Computed values

At the r2SCAN ΔSCF on r2SCAN+rVV10 geometries level, a surface Hf atom (bonded to 7 O, and to F of the adsorbate; 1.6 Å below the adsorbate-free surface's top heavy atom) beside intact adsorbed SiF2 on am-HfO2 with a surface OH concentration of 6.7 per nm² (surface coverage 0.84 nm⁻²) (remark: its lab check passed, but had no case like this; one small patch, and a learned potential made the glass; less sure for a transition metal in a compound) shows a Hf 4f7/2 CLS relative to the substrate component of 1.00 eV, a Hf 4f7/2 XPS shift due to initial-state effects, measured from the substrate's own peak of 0.77 eV and a relaxation contribution to the Hf 4f7/2 chemical shift with respect to the substrate peak of 0.23 eV.